Q: What does HSE06 give for a carbon-vacancy complex (V$_{Ge}$–C$_{Ge}$) in germanium-I (at the measured lattice, charge -2, C3v symmetry)?
A: The mean C–Ge distance over 3 neighbors of the defect C atom in a 64-site cell with one k-point is 1.992 angstrom.